Simulation summary

In3NiBi12O28 (P1, no. 1), (301) surface by r2SCAN meta-GGA → E_surf 0.67 J/m2
InMg2AgS4 (Cm, no. 8), (100) surface by r2SCAN meta-GGA (remark: may be polar) → E_surf 0.57 J/m2
spinel zinc chromite, (100) surface by r2SCAN+U (remark: may be polar) → E_surf 2.06 J/m2
Ge3P4 (P-43m, no. 215), (110) surface by r2SCAN meta-GGA → E_surf 0.77 J/m2
InTiPd2 (Fm-3m, no. 225), (111) surface by r2SCAN meta-GGA → E_surf 1.61 J/m2
PtGa3N20O56 (C2, no. 5), (110) surface by r2SCAN+rVV10 (remark: perhaps lowered by a distortion) → E_surf 0.25 J/m2
AgMg4Sr (Cmcm, no. 63), (100) surface by r2SCAN meta-GGA → E_surf 0.68 J/m2
NiPbSr3O6 (R-3c, no. 167), (02-21) surface by r2SCAN meta-GGA → E_surf 1.10 J/m2
MgRh3B2 (P6/mmm), (21-31) surface by r2SCAN meta-GGA → E_surf 1.93 J/m2
In2Co3 (R-3m, no. 166), (10-11) surface by r2SCAN meta-GGA → E_surf 1.11 J/m2
Ag7SeS3 (Cm, no. 8), (31-1) surface by r2SCAN meta-GGA → E_surf 0.30 J/m2
Cu7Ni4Li (P-1, no. 2), (001) surface, no spin by RPBE → E_surf 1.27 J/m2